Simulation summary

Task: estimate the LC-ωPBE-D3(BJ)/SMD//B3LYP-D4 result for Si-N cleavage by aqueous HF/HCl in a Si(CH3)(OH)2-NHSiH3 cluster representing SiCN (alternative to the most favorable pathway found, direct with no intermediate adduct, 3 additional explicit H₂O, 1 M preformed etchant complex) (remark: this method missed its lab check; ωB97M-V's Si-N barriers are far below those from measured etch rates).
Answer: ΔG‡ at 25 °C (maximum rise in G from the reactants or any prior minimum) 26.6 kJ mol⁻¹

Task: estimate the r2SCAN ΔSCF on r2SCAN+rVV10 geometries result for an O atom (bonded to H and C, and to Pd of the surface) of intact adsorbed EtOH on pristine Pd(111) (at a coverage of 0.95/nm²).
Answer: O 1s BE (vs. EF, one-point calibration to experiment) 532.34 eV